Computed values

- w-Al0.67Sc0.33N(0001) capacitor (Pt(111) electrodes, shorted, V = 0), 8 cation planes, ordered alloy with zigzag minority-cation chains, fcc Pt in-plane strained to the film, abrupt interfaces and one domain, metal atoms of the top electrode's first plane replaced by Al, polarization pointing into the film from the top interface: PBEsol with a finer k-mesh on r2SCAN+rVV10 geometries (remark: the same calculation in HSE06 missed its lab check; an electrode reconstructed) φBn at the interface where P points from the electrode into the film 1.80 eV, electron injection barrier at the electrode to which the polarization points 1.85 eV, p-type Schottky barrier with polarisation pointing away from the interface 1.04 eV, hole barrier height for polarization directed toward the interface 1.00 eV